Computed values

- Zr4Pt4SiGe3 in Pm: r2SCAN meta-GGA (remark: doubtful: the average over energy may be far from the value at the Fermi level itself, and can even change the other way) N(E) within ~0.4 eV of E_F 0.242 states/eV per atom